Calculated properties

A germanium substitutional on tin (Ge_Sn) in hexagonal BiSn₂Cu₃ (No. 194) (1/12 substitution) was studied in PET-MAD-S 1.6 (machine-learned potential), where its substitutional energy equals 0.42 eV.

Within r²SCAN+rVV10, an antimony substitutional on zinc (Sb_Zn) in monoclinic ZnSr₂TeO₆ (No. 12) (1/4 substitution) is found to have a substitutional energy of 3.64 eV.

A lead substitutional on germanium (Pb_Ge) in orthorhombic CdAg₂GeS₄ (No. 33) (1/4 substitution) was studied in r²SCAN, where its substitutional energy equals 1.06 eV.

A gallium substitutional on magnesium (Ga_Mg) in wurtzite-stannite Cu₂MgSiS₄ (1/4 substitution) was studied in SevenNet-0 (machine-learned potential), where its substitutional energy equals 1.83 eV.

Within GAM, Pb substituting for Ru in Ru2Al3 (I4/mmm) (1 in 18) (remark: doubtful: it includes the strain energy of another functional's geometry) is found to have a substitutional energy of 3.88 eV.

Within LDA, P substituting for C in SrHfB2C2 (P-3m1) (1 in 8) (remark: doubtful: it includes the strain energy of another functional's geometry) is found to have a substitutional energy of 0.76 eV.

Within PBEsol, an iron substitutional on manganese (Fe_Mn) in orthorhombic HgMnCd₂Te₄ (No. 25) (1/4 substitution) is found to have a substitutional energy of 0.76 eV.

Within rVV10, a tellurium substitutional on selenium (Te_Se) in 1T-vanadium diselenide (No. 164) (1/18 substitution) is found to have a substitutional energy of 0.61 eV.

An indium substitutional on zinc (In_Zn) in defect chalcopyrite zinc gallium selenide (1/5 substitution) was studied in PET-MAD-S 1.6 (machine-learned potential), where its substitutional energy equals 0.49 eV.

Within LDA, a nickel substitutional on aluminum (Ni_Al) in B8 aluminum arsenide (1/18 substitution) (remark: doubtful: it includes the strain energy of another functional's geometry) is found to have a substitutional energy of 0.90 eV.

Li substituting for Ag (next to 2 Ag and 10 Au) in Au13Ag3 (Amm2) (1 in 6) was studied in LDA (remark: doubtful: it includes the strain energy of another functional's geometry), where its substitutional energy equals -1.10 eV.

An indium substitutional on palladium (In_Pd) in hexagonal PdPt₄La (No. 187) (1/6 substitution) was studied in SG4 (remark: doubtful: it includes the strain energy of another functional's geometry), where its substitutional energy equals -0.01 eV.